Simulation summary

LAK on r2SCAN geometries predicts that GaAs (F-43m) with Be on 3.7% of the Ga sites (8.1×10²⁰ cm⁻³) (periodic array of neutral dopants, at the undoped r2SCAN lattice, no spin-orbit coupling) (remark: not checked against measurements) has a shift of the valence band maximum on doping, referenced to the host atomic cores of 0.059 eV, a spectral weight retained by the valence band edge of 99 %, a percentage contribution of beryllium to the valence band maximum (VBM) of 0.7 %, a CBM shift upon doping, with host-core alignment of 0.069 eV, a Bloch character retained by the conduction band edge of 96 % and a CBM weight on Be of 0.4 %. LAK on r2SCAN geometries predicts that SnO2 (P42/mnm) with Mo on 2.08% of the Sn sites (5.7×10²⁰ cm⁻³) (periodic array of neutral dopants, at the undoped r2SCAN lattice, no spin-orbit coupling) (remark: not checked against measurements) has a shift of the valence band maximum on doping, referenced to the host atomic cores of 0.001 eV, a spectral weight retained by the valence band edge of 100 %, a percentage contribution of molybdenum to the valence band maximum (VBM) of 0.0 %, a valence band edge spin splitting (minority minus majority) of 0.003 eV, a CBM shift upon doping, with host-core alignment of 0.069 eV and a Bloch character retained by the conduction band edge of 98 %. r2SCAN predicts that Si3Ge (P-4m2) with a substitutional Al concentration of 3.8×10²⁰/cm³ (3.12% of Ge lattice sites) (atomically ordered alloy, neutral dopants on a regular lattice, r2SCAN cell of the dopant-free crystal, SOC off) (remark: not checked against measurements) has a shift of the valence band maximum on doping, referenced to the host atomic cores of 0.067 eV, a spectral weight retained by the valence band edge of 95 %, a percentage contribution of aluminum to the valence band maximum (VBM) of 1.9 %, a CBM shift upon doping, with host-core alignment of 0.035 eV, a Bloch character retained by the conduction band edge of 98 % and a CBM weight on Al of 0.5 %. r2SCAN predicts that Al-doped SiGe (F-43m, 7.3×10²⁰ cm⁻³, 3.12% of Si sites substituted) (atomically ordered alloy, neutral dopants on a regular lattice, r2SCAN cell of the dopant-free crystal, SOC off) (remark: not checked against measurements) has a shift of the valence band maximum on doping, referenced to the host atomic cores of 0.098 eV, a spectral weight retained by the valence band edge of 97 %, a percentage contribution of aluminum to the valence band maximum (VBM) of 1.9 %, a CBM shift upon doping, with host-core alignment of 0.051 eV, a Bloch character retained by the conduction band edge of 99 % and a CBM weight on Al of 0.7 %.